| Crystal | Space group | Theory | Remark | Mean electron mass [m_e] |
|---|---|---|---|---|
| CsF3K2 | P-3m1 | LDA | - | 0.46 |
| S2Se4Sn2Zr | C2/m | r²SCAN+rVV10+SOC | - | 0.85 |
| MgZn5CdS7 | Cm | r²SCAN+rVV10 | - | 0.20 |
| Ge2Na2O5 | C2/m | r²SCAN+D3(BJ)-ATM | - | 0.35 |
| Cd3AlGa2Sb3Te3 | Cm | r2SCAN | - | 0.05 |
| CsF8RbSb2 | C2 | TASK | - | 1.77 |
| RbAu2PS4 | I222 | HISS+SOC | - | 0.54 |
| Ba4MgTe5 | I4/mmm | vdW-DF2 | - | 0.27 |
| F6MgTl2Zn | Fm-3m | r2SCAN | - | 0.47 |
| Au2CsK2P2Rb | Pm | r2SCAN | - | 0.43 |
| SnInPSe | P3m1 | r²SCAN+D3(BJ) | - | 0.09 |
| CdHgMg2Se4 | I-4 | AM05 | - | 0.13 |
| Ga2Se3TeZn | P1 | r2SCAN | - | 0.16 |
| AlB2GaSb4 | Cm | TASK | doubtful | 0.26 |
| CdHgSeTe | P-6m2 | r²SCAN+rVV10 | - | 0.16 |
| AsO6SbSr | P312 | PBEsol | - | 0.41 |